Simulation summary

DFT-PBEsol predicts that NbCrS$_5$ in P2$_1$/m, monoclinic has a density of states within about 0.4 eV of the Fermi level of 0.304 states/eV per atom, a spin polarisation near the Fermi level of 60.44 % and a largest spin moment on one atom of 2.950 μB. N12 gives Yb$_7$Au$_3$ in P6$_3$mc, hexagonal a density of states within about 0.4 eV of the Fermi level of 0.564 states/eV per atom. HSE12s predicts that YPdZn$_4$ in F-43m, cubic has a density of states within about 0.4 eV of the Fermi level of 0.453 states/eV per atom. AM05 gives the point defect $\mathrm{Ag_{Au}}$ (next to 2 Au, 2 In and 3 Sn) in Au$_4$InSn$_2$ in Pbam, orthorhombic (substitution level 1/16) (remark: doubtful) a density of states within about 0.4 eV of the Fermi level of 0.314 states/eV per atom. SG4 predicts that the point defect $\mathrm{Si_{C}}$ (site 2 of 2) in Zr$_5$C$_4$N in C2/m, monoclinic (substitution level 1/12) has a density of states within about 0.4 eV of the Fermi level of 0.210 states/eV per atom. DFT (r2SCAN) predicts that the point defect $\mathrm{Va_{Au}}^{0}$ (site 2 of 3) in CrAu$_3$ in I4/mmm, tetragonal (32-atom host supercell) has a density of states within about 0.4 eV of the Fermi level of 0.301 states/eV per atom, a net spin moment of the cell of 0.000 μB and a largest spin moment on one atom of 3.980 μB. DFT-PBEsol predicts that Zn substituting for In (next to 6 Ag and 2 In) in Sr3Ag8In3 in C2/m (1 in 6) has a density of states within about 0.4 eV of the Fermi level of 0.432 states/eV per atom. r2SCAN+D3(BJ) predicts that Bi$_3$TeS$_3$ in Cm, monoclinic has a density of states within about 0.4 eV of the Fermi level of 0.301 states/eV per atom. DFT-PBEsol gives Pt$_3$In$_8$Ga in Pm-3m, cubic a density of states within about 0.4 eV of the Fermi level of 0.337 states/eV per atom. r2SCAN+rVV10 gives the point defect $\mathrm{Mn_{Ge}}$ in Fe$_3$Ge in Pm-3m, cubic (substitution level 1/8) (remark: doubtful: the run may have ended in a false, metastable or unconverged electronic or spin state) a density of states within about 0.4 eV of the Fermi level of 0.492 states/eV per atom, a spin polarisation near the Fermi level of -14.27 %, a net spin moment of the cell of 65.51 μB and a largest spin moment on one atom of 3.604 μB. r2SCAN+rVV10 gives the point defect $\mathrm{Si_{Ga}}$ (next to 7 Ga, 6 Ni and 1 Sc) in ScNi$_5$Ga$_7$ in Imm2, orthorhombic (doped with 7.14% silicon) (remark: doubtful: the average over energy may be far from the value at the Fermi level itself, and can even change the other way) a density of states within about 0.4 eV of the Fermi level of 0.438 states/eV per atom. DFT (r2SCAN) gives the point defect $\mathrm{Ni_{Zn}}$ in LaPt$_2$Zn$_2$ in I4/mmm, tetragonal (substitution level 1/10) a density of states within about 0.4 eV of the Fermi level of 0.465 states/eV per atom. DFT (r2SCAN) predicts that the point defect $\mathrm{Sb_{Mo}}$ in D019 MoCo$_3$ (substitution level 1/6) has a density of states within about 0.4 eV of the Fermi level of 0.764 states/eV per atom, a spin polarisation near the Fermi level of -13.61 %, a net spin moment of the cell of 10.56 μB and a largest spin moment on one atom of 0.821 μB. hybrid DFT (HSE06) predicts that a neutral Pt vacancy (site 2 of 4) in Ta2Pt9Al in P4/mmm (24-atom cell) has a density of states within about 0.4 eV of the Fermi level of 0.373 states/eV per atom. DFT (LDA) gives Sc$_2$CoSi$_2$ in C2/m, monoclinic a density of states within about 0.4 eV of the Fermi level of 0.711 states/eV per atom. r2SCAN+rVV10 predicts that the point defect $\mathrm{Sn_{Sb}}$ in AgCu$_2$SbSe$_4$ in I-42m, tetragonal (substitution level 1/4) has a density of states within about 0.4 eV of the Fermi level of 0.339 states/eV per atom.